With r2SCAN+rVV10 with HSE06 band edges, we obtain for a substitutional O impurity at the As site (O_As) in RbGe3As3 [Pnma] (Wyckoff position 4c at (0.12, 0.25, 0.42), growth conditions giving the defect its lowest formation energy) (remark: further charges may be stable) a formation energy with the Fermi level at midgap of 1.62 eV.